Calculated properties

| crystal | space group | method | result | lab value |
|---|---|---|---|---|
| orthorhombic Co2SiO4 | Pnma, no. 62 | r²SCAN+U shifted to the HSE06 gap | real part of the refractive index for E ∥ a at 589 nm 1.84; index of refraction along b at a wavelength of 589 nm 1.86; index of refraction for c-polarized light (589 nm) 1.87 | Co2SiO4 (beta (modified spinel), Imma): refractive index = 1.91 (at 589 nm, least principal value), refractive index = 1.95 (at 589 nm, greatest principal value) |
| trigonal Cm2GeBr2 | P-3m1, no. 164 | r²SCAN+rVV10 shifted to the HSE06 gap | refractive index for 589 nm light polarised normal to the c axis 1.98; index of refraction for c-polarized light (589 nm) 3.25 | - |